DFT results

r2SCAN+U predicts that SrMo2O2(P2O7)2 (space group P21/c) has a largest sphere-integrated spin magnetisation of 0.44 μ_B and an energy difference E$_{non}$-AM − E$_{AM}$ between the most stable non-altermagnetic and altermagnetic orders of -3.6 meV per magnetic atom. r2SCAN+rVV10 gives monoclinic LaSCl (lanthanum sulfide chloride) (space group P2$_{1}$/c) a mean Bader charge on lanthanum atoms of 2.00 e, a mean Bader charge on sulfur atoms of -1.24 e and a mean Bader charge on chlorine atoms of -0.76 e. r2SCAN+rVV10 gives rhombohedral C$_{8}$H$_{24}$As$_{6}$BiN$_{2}$RbS$_{12}$ (space group R$\bar{3}$) a V/N of 14.2 Å³/atom. r2SCAN gives rhombohedral Ag$_{3}$Bi$_{3}$SnS$_{8}$ (space group R$\bar{3}$m) a modulus of rigidity (G) of 20.4 GPa, a Young's modulus of elasticity of 54.8 GPa, a Poisson's ratio σ of 0.35, a crystallographic density D$_{x}$ of 6.30 g/cc, a bulk modulus B of 58.4 GPa and a universal anisotropy of 0.78. r2SCAN + SOC gives BaCa2CdCl8 (space group P2/m) a VB spin splitting of 0.00 meV, a valence-band spin-splitting constant of 0.00 eV Å, a spin-splitting energy ΔE (CB) of 0.00 meV and a conduction-band spin-splitting coefficient α of 0.00 eV Å. r2SCAN predicts that La2MgPd3As4 (space group P-4m2) has a d$_{NN}$(Pd–As) of 2.51 Å, a d$_{NN}$(Mg–As) of 2.67 Å and a d$_{NN}$(La–As) of 3.31 Å. r2SCAN+rVV10 predicts that triclinic C$_{8}$H$_{6}$O$_{4}$ (space group P$\bar{1}$) has an E$_{form}$ of -0.41 eV/atom. r2SCAN gives orthorhombic Ti$_{3}$Fe$_{4}$Ge$_{2}$Si$_{2}$ (space group Immm) a Ge 4p electron count per atom (filled states) of 3.2, an occupied Ge 4p band center relative to the Fermi level of -3.44 eV, a Si 3p electron count per atom (filled states) of 3.2 and an occupied Si 3p band center relative to the Fermi level of -4.04 eV. r2SCAN predicts that cubic YAg$_{3}$Pd$_{4}$O$_{12}$ (space group Im$\bar{3}$) has an Ag 4d electron count per atom (filled states) of 9.3, an occupied Ag 4d band center relative to the Fermi level of -4.30 eV, an Y 4d electron count per atom (filled states) of 1.0, an occupied Y 4d band center relative to the Fermi level of -4.06 eV, a Pd 4d electron count per atom (filled states) of 8.0 and an occupied Pd 4d band center relative to the Fermi level of -4.05 eV. r2SCAN gives cubic ZrMoZn$_{4}$ (space group F$\bar{4}$3m) a C$_{abs}$/V of a small sphere in water (400–700 nm) of 10 μm²/μm³ and a C$_{abs}$/V of a small sphere in water (700–1350 nm) of 4.7 μm²/μm³. r2SCAN gives SrLa8Ir5 (space group C2/m) a bulk modulus K of 40 GPa. r2SCAN+rVV10 predicts that monoclinic CeAgI$_{4}$ (space group P2/m) has a Ce-projected spin moment magnitude from a calculation with spin-orbit coupling of 1.00 μ_B and a net spin moment with SOC of 1.00 μB per formula unit. r2SCAN gives ZrCu4Ga (space group F-43m) a zz component of the Zr electric-field-gradient tensor in its principal axis system of 0.00 ×10²¹ V/m², a zz component of the Cu electric-field-gradient tensor in its principal axis system of -5.80 ×10²¹ V/m², a (V$_{xx}$ − V$_{yy}$)/V$_{zz}$ at the Cu site of 0.00, an absolute value of the nuclear quadrupole coupling constant of copper of 30.9 MHz, a highest zero-field quadrupole resonance frequency of the Cu nuclei of 15.4 MHz and a zz component of the Ga electric-field-gradient tensor in its principal axis system of 0.00 ×10²¹ V/m². r2SCAN gives AgReF6 (space group R-3) a V/N of 15.4 Å³/atom. r2SCAN+U gives trigonal TlCrMo$_{2}$O$_{8}$ (space group P$\bar{3}$m1) an electron band mass of 2.10 m_e. r2SCAN gives monoclinic CsTmP$_{4}$O$_{12}$·6H$_{2}$O (space group C2/c) a zz component of the Cs electric-field-gradient tensor in its principal axis system of -5.93 ×10²¹ V/m², a (V$_{xx}$ − V$_{yy}$)/V$_{zz}$ at the Cs site of 0.45, an absolute value of the nuclear quadrupole coupling constant of cesium of 0.492 MHz and a highest zero-field quadrupole resonance frequency of the Cs nuclei of 0.103 MHz. r2SCAN predicts that ThMgAsN (space group R-3m) has an absolute value of the nuclear quadrupole coupling constant of magnesium of 4.52 MHz, a highest zero-field quadrupole resonance frequency of the Mg nuclei of 1.36 MHz, a zz component of the As electric-field-gradient tensor in its principal axis system of 4.84 ×10²¹ V/m², a (V$_{xx}$ − V$_{yy}$)/V$_{zz}$ at the As site of 0.00, an absolute value of the nuclear quadrupole coupling constant of arsenic of 36.4 MHz and a highest zero-field quadrupole resonance frequency of the As nuclei of 18.2 MHz. r2SCAN predicts that cubic Mg$_{3}$AuIn (space group Pm$\bar{3}$m) has a plasma energy of 6.01 eV, a r.m.s. Fermi speed of 9.59 ×10⁵ m/s and an interconnect figure of merit ρλ of 13.8 ×10⁻¹⁶ Ω m². r2SCAN gives monoclinic RbBeUS$_{4}$ (space group P2$_{1}$/m) an energy above the ground-state hull of 75 meV atom⁻¹, a cohesive energy E$_{c}$ of 4.58 eV/atom, a crystallographic density D$_{x}$ of 4.62 g/cc and a DFT+SOC formation energy of -1.470 eV/atom. r2SCAN+U gives triclinic FePa(PO$_{4}$)$_{2}$ (space group P$\bar{1}$) an average Bader volume per Fe atom of 10.0 Å^3, an average Bader volume per Pa atom of 17.1 Å^3, an average Bader volume per P atom of 2.7 Å^3 and an average Bader volume per O atom of 14.6 Å^3. r2SCAN shifted to the HSE06 gap gives trigonal Sr$_{2}$Zn$_{2}$O$_{2}$TeSe (space group P3m1) a long-wavelength refractive index of 2.26, a high-frequency dielectric constant ε$_{∞}$ of 5.10, an index of refraction at 589 nm of 2.38, a static electronic birefringence of 0.180, a birefringence at 589 nm of 0.239 and an E$_{onset}$ (direct absorption, α = 1/μm) of 3.22 eV. r2SCAN gives orthorhombic VRh$_{2}$Zn (space group Pmmm) a V 3d electron count per atom (filled states) of 3.7, an occupied V 3d band center relative to the Fermi level of -2.50 eV, a Rh 4d electron count per atom (filled states) of 8.5, an occupied Rh 4d band center relative to the Fermi level of -3.06 eV, a Zn 3d electron count per atom (filled states) of 10 and an occupied Zn 3d band center relative to the Fermi level of -7.29 eV. r2SCAN gives rhombohedral SrAg$_{9}$Bi$_{2}$ (space group R$\bar{3}$m) an interband imaginary permittivity ε″ at 3 eV of 10 and an interband imaginary permittivity ε″ at 5 eV of 4.4. r2SCAN+rVV10 gives triclinic C$_{15}$H$_{15}$NO$_{5}$ (space group P$\bar{1}$) a zz component of the N electric-field-gradient tensor in its principal axis system of -8.84 ×10²¹ V/m², a (V$_{xx}$ − V$_{yy}$)/V$_{zz}$ at the N site of 0.06, an absolute value of the nuclear quadrupole coupling constant of nitrogen of 4.37 MHz and a highest zero-field quadrupole resonance frequency of the N nuclei of 3.34 MHz.